monoclinic K2YBiS4 [P2/m, monoclinic], neutral Y-on-Bi antisite defect, 32-site supercell, all Δμ = 0 relative to the elemental phases by GGA-PBEsol → formation energy -4.42 eV
BaRh2Zn [R3m], neutral Zn vacancy, 32-atom cell, from the pure elements by HSE (remark: doubtful: it includes the strain energy of another functional's geometry) → formation energy 2.20 eV
cubic PdNiIn2 [Fm-3m, cubic], neutral Pd-on-Ni antisite defect, 32-site supercell, all Δμ = 0 relative to the elemental phases by N12 (remark: doubtful: it includes the strain energy of another functional's geometry) → formation energy -0.79 eV
hexagonal Ba3CaGa3 [P63/mmc, hexagonal], neutral Ca vacancy, 42-site supercell, all Δμ = 0 relative to the elemental phases by HSE (remark: doubtful: it includes the strain energy of another functional's geometry) → formation energy 0.29 eV
trigonal Hf2CoNi2Si4 [P3m1, trigonal], neutral Ni vacancy (7-fold site), 36-site supercell, all Δμ = 0 relative to the elemental phases by r²SCAN → formation energy 1.97 eV
tetragonal ordered In0.4Al0.6Sb [I-4m2, tetragonal], neutral Al vacancy (site 2 of 2), 30-site supercell, all Δμ = 0 relative to the elemental phases by MACE-MPA-0 (machine-learned potential) → formation energy 1.47 eV
cubic TaW2Mo [Fm-3m, cubic], neutral W vacancy, 32-site supercell, all Δμ = 0 relative to the elemental phases by r²SCAN → formation energy 3.70 eV
triclinic ordered Ga0.625Al0.375As [P1, triclinic], neutral As-on-Ga antisite defect (site 1 of 5), 32-site supercell, all Δμ = 0 relative to the elemental phases by PET-OMat-S (machine-learned potential) → formation energy 1.76 eV
cubic LaPd3S4 [Pm-3n, cubic], neutral La vacancy, 32-site supercell, all Δμ = 0 relative to the elemental phases by optB88-vdW (remark: doubtful: it includes the strain energy of another functional's geometry) → formation energy 6.63 eV
rhombohedral WRu3Ge4 [R3, rhombohedral], neutral Ru-on-W antisite defect, 32-site supercell, all Δμ = 0 relative to the elemental phases by r²SCAN → formation energy -1.05 eV
trigonal RbLiHgF6 [P312, trigonal], neutral native Hg interstitial, 27-site supercell, all Δμ = 0 relative to the elemental phases by HSE (remark: doubtful: it includes the strain energy of another functional's geometry) → formation energy -6.16 eV
monoclinic Hf4NbC5 [C2/m, monoclinic], neutral C vacancy (site 1 of 3), 30-site supercell, all Δμ = 0 relative to the elemental phases by r2SCAN+SOC (remark: doubtful: it includes the strain energy of another functional's geometry) → formation energy 1.56 eV
tetragonal InAl8 [I4/mmm, tetragonal], neutral Al vacancy (next to 11 Al and 1 In), in the aluminum-rich limit, using a cell of 27 atoms by DFT-LDA (remark: doubtful: it includes the strain energy of another functional's geometry) → formation energy 0.40 eV
triclinic Ni3Si4 [P-1, triclinic], neutral Si vacancy (6-fold site), in the nickel-rich limit, using a cell of 35 atoms by DFT-LDA (remark: doubtful: it includes the strain energy of another functional's geometry) → formation energy 1.99 eV
orthorhombic Cs4Ag2PBi [Amm2, orthorhombic], neutral Bi-on-Ag antisite defect, 32-site supercell, all Δμ = 0 relative to the elemental phases by DFT-LDA (remark: doubtful: it includes the strain energy of another functional's geometry) → formation energy 0.19 eV
RbMnCl2Br [I4/mcm], neutral Br-on-Mn antisite, 40-atom cell, from the pure elements by GGA-PBEsol → formation energy 2.93 eV